{"formula": "Ni7AgAu4In4", "sg": "P-43m", "xc": "HSE06", "calculated band gap [eV]": 0.00}
{"formula": "Be12Fe", "sg": "I4/mmm, #139", "case": "neutral Fe_Be (12-fold site), beryllium-rich, 52 atoms/cell", "xc": "r²SCAN", "formation energy [eV]": 0.11}
{"formula": "Ba2CaS3", "sg": "Immm", "xc": "TASK", "remark": "doubtful", "electron effective mass [electron masses]": 0.46}
{"formula": "Ni4AgAl5", "sg": "P4/mmm, #123", "case": "(101) facet, 11.3 Å thick film", "xc": "r²SCAN", "work function [eV]": 4.33}